At the HSE06-D3(BJ)//r2SCAN+rVV10 level, the reaction Si2H5* + H* → SiH2* + SiH4(g) (elimination from an adsorbed fragment; the group's SiH3 leaves with the other site's H, and its Si atom bonds to that site) at two bonded surface atoms (Si-Si2H5 and Si-H) on Si(110) (rest of the surface covered with H) (1.25 nm² cell) (remark: its k-points omit Γ, so the gap may be too wide) shows a slab ε_LUMO referenced to the vacuum level (after the step, any evolved gas removed) of -2.98 eV.
According to HSE06-D3(BJ)//r2SCAN+rVV10, the etch step (*CH2)(*O)2SiF + HF(g) + H2O(g) → (*CH2)(*O)SiF2 + *OH + H2O(g) (HF breaking the Si-O back bond, with H2O as the proton's relay; CH2 in place of one of the site's O neighbours) on hydroxylated α-cristobalite SiO₂(101) (4.9 OH/nm², single silanols) (1.63 nm² cell) has a position of the slab's lowest empty electronic level after the step and loss of any gaseous product (vacuum level set to zero) of -1.40 eV.
At the HSE06-D3(BJ)//r2SCAN+rVV10 level, the etch step (*Ge)(*GeH)2GeH + HCl(g) → (*Ge)(*GeH)2GeCl + H2(g) (HCl replacing H) on Ge(110), with one H on each top Ge atom (1.36 nm² cell) (remark: its k-points omit Γ, so the gap may be too wide) shows a position of the slab's lowest empty electronic level after the step and loss of any gaseous product (vacuum level set to zero) of -2.91 eV.
According to HSE06-D3(BJ)//r2SCAN+rVV10, the reaction N-H* + SiH2I2 → N-SiHI2* + H2 (first ligand exchange) on β-Si₃N₄(0001) terminated with 6.0 NH₂ and 6.0 NH groups per nm² (1.50 nm² cell) has a slab ε_LUMO referenced to the vacuum level (after the step, any evolved gas removed) of -1.67 eV.
At the r2SCAN+rVV10 level, the reaction Si2H5* + H* → SiH2* + SiH4(g) (elimination from an adsorbed fragment; the group's SiH3 leaves with the other site's H, and its Si atom bonds to that site) at two bonded surface atoms (Ge-Si2H5 and Ge-H) on Si(110) (rest of the surface covered with H) (1.25 nm² cell) (remark: its k-points omit Γ, so the gap may be too wide) shows a slab ε_LUMO referenced to the vacuum level (after the step, any evolved gas removed) of -3.18 eV.